We ran DFT (r2SCAN) on Si3CON2 [Pmc2_1, No. 26] and found that its density is 3.08 g/cc, its energy above the convex hull of competing phases is 129 meV per atom and its cohesive energy of the solid is 6.13 eV atom⁻¹. We ran DFT (r2SCAN) on ThZr2SbO4 [P4/mmm, No. 123] and found that its density is 8.04 g/cc, its cohesive energy of the solid is 6.99 eV atom⁻¹ and its total density of states (TDOS) at E_F is 0.148 per eV per atom.